amorphous indium-gallium oxide (1:2 In:Ga), Ga atom (bonded to 5 O; 3.96 Å from the defect) at an O vacancy holding two H (charge 0; as two H on metals; the missing O was bonded to 3 Ga; nearest metals Ga at 1.9 Å, Ga at 2.3 Å, Ga at 2.7 Å, Ga at 3.0 Å and Ga at 3.3 Å) by LAK on r²SCAN geometries (remark: such values missed their lab check; a learned potential made the glass; includes a lasting rearrangement of the glass) → C_Q(⁷¹Ga) -25.7 MHz